Simulation summary

GaInS₂Se monolayer of the α-In₂Se₃ structure type, stacked S-Ga-Se-In-S upward from the bottom, reversed polarity (4-fold metal at top), cell clamped to the polar one (4-fold metal at bottom) by r2SCAN (remark: not checked against measurements) => ΔE relative to the polar phase 428.10 meV per 5-atom cell, electrostatic potential jump across the slab, top minus bottom vacuum 1.262 V
an α-In2Se3-type monolayer of Ga2Se2Te (Se-Ga-Se-Ga-Te from the bottom), the polar form is the one with its fourfold metal below, in a form that is polar, but stacked as AbBaC, on the polar form's lattice by r2SCAN (remark: not checked against measurements; the gap closes away from the polar form, so it's sensitive to the k-mesh) => ΔE relative to the polar phase 11.16 meV per 5-atom cell
α-phase In₂Se₃ monolayer, at -4% biaxial strain, in a form with sixfold metals and the middle anion off-centre, on the polar form's lattice by PBEsol (remark: not checked against measurements) => ΔE relative to the polar phase -103.37 meV per 5-atom cell
GaInSSe₂ monolayer of the α-In₂Se₃ structure type, stacked Se-Ga-S-In-Se upward from the bottom, AbCaB (6-fold/6-fold, centred middle anion) vs. polar phase with 4-fold metal at bottom, cell fixed at the polar one by HSE06 on r²SCAN+rVV10 geometries (remark: not checked against measurements) => ΔE relative to the polar phase 783.17 meV per 5-atom cell
α-In₂Se₃-type monolayer of Al₂Se₂Te (Se-Al-Se-Al-Te from the bottom), reversed polarity (4-fold metal at top), cell clamped to the polar one (4-fold metal at bottom) by PBEsol (remark: not checked against measurements; the gap closes away from the polar form, so it's sensitive to the k-mesh) => ΔE relative to the polar phase 79.00 meV per 5-atom cell
AlInSeTe₂ monolayer of the α-In₂Se₃ structure type, stacked Te-Al-Se-In-Te upward from the bottom, reversed polarity (4-fold metal at top), cell clamped to the polar one (4-fold metal at bottom) by LDA (remark: not checked against measurements; the gap closes away from the polar form, so it's sensitive to the k-mesh) => ΔE relative to the polar phase 116.20 meV per 5-atom cell
Ga₂Te₃ monolayer (α-In₂Se₃ prototype), in a form with sixfold metals and the middle anion centred (AbCaB), on its own relaxed lattice by r²SCAN+rVV10 (remark: not checked against measurements; the gap closes away from the polar form, so it's sensitive to the k-mesh; the polar form is unstable) => ΔE relative to the polar phase 336.81 meV per 5-atom cell